Simulation summary

Crystal & Symmetry & Case & Functional & Relative contribution of atomic layer 6 from the top (silicon) to the ballistic conductance [%] & Relative contribution of atomic layer 7 from the top (silicon) to the ballistic conductance [%] & Relative contribution of atomic layer 8 from the top (silicon) to the ballistic conductance [%] & Relative contribution of atomic layer 9 from the top (silicon) to the ballistic conductance [%] & Relative contribution of atomic layer 10 from the top (titanium) to the ballistic conductance [%] & Relative contribution of atomic layer 11 from the top (titanium) to the ballistic conductance [%] \\
\hline
titanium disilicide & No. 70 & free-standing (111) slab, 1.24 nm thick,, shortest axis a, longest axis c, slab of 20 atomic planes terminated by Si on both sides, cut 0.28 Å above the next Si plane, top face carrying an ordered N layer at 4.4 atoms nm⁻², at 300 K with current in the [1-10] direction, resolved by projection onto atom-centred spheres & DFT (r2SCAN) & 1.6 & 1.1 & 1.5 & 1.3 & 10.2 & 10.8 \\